First-principles data

free pair of neutral chromium and bismuth atoms, in the lowest electronic state located; scalar-relativistic r2SCAN; highest occupied orbital energy (1.3 Å apart) -4.77 eV; highest occupied orbital energy (1.4 Å apart) -4.36 eV; highest occupied orbital energy (1.5 Å apart) -4.10 eV; highest occupied orbital energy (1.6 Å apart) -3.91 eV; highest occupied orbital energy (1.8 Å apart) -4.43 eV; highest occupied orbital energy (2 Å apart) -4.83 eV